transition-state theory on HSE06-D3(BJ)//r2SCAN+rVV10 run on a-SiO2 (4.1 OH/nm²), reaction O-H* + CoCp2 → O-Co(C5H5)* + CpH (CoCp2 = bis(cyclopentadienyl)cobalt) at a full inhibitor layer of acetic acid (bound by AcOH + OH* → C2H3O2* + H2O; 3.4 per nm²), less one molecule per cell,, 1.45 nm² slab cell, gas phase at 10 Pa (remark: not checked against measurements; one patch of a glass that a learned potential made; the slab has a lower form; with estimated vibrations) finished: Arrhenius Ea of the reaction from the adsorbed state at 250 °C = 1.51 eV, log k (base 10, k in s⁻¹) for the surface reaction from the adsorbed state at 250 °C = -3.3, log10 of the backward rate constant (s⁻¹) at 250 °C = 5.9, log10 γ (γ = reaction probability per collision) at 250 °C = -14.1
transition-state theory on optB88-vdW//r2SCAN+rVV10 run on amorphous Si3N4 with 4.3 NH2 and 4.3 NH per 100 Å² of surface, reaction N-H* + Mo(NtBu)2(NMe2)2 → N-Mo(NtBu)2(NMe2)* + HNMe2 (Mo(NtBu)2(NMe2)2 = bis(tert-butylimido)bis(dimethylamido)molybdenum) at a full inhibitor layer of butanal (bound by butanal → C4H8O*; 0.9 per nm²), 1.16 nm² slab cell, gas phase at 10 Pa (remark: not checked against measurements; crowded by its periodic images; its edge-sharing tetrahedra may be unusually reactive; one patch of a glass that a learned potential made; the slab has a lower form; with estimated vibrations) finished: Arrhenius Ea of the reaction from the adsorbed state at 250 °C = 0.83 eV, log k (base 10, k in s⁻¹) for the surface reaction from the adsorbed state at 250 °C = 3.4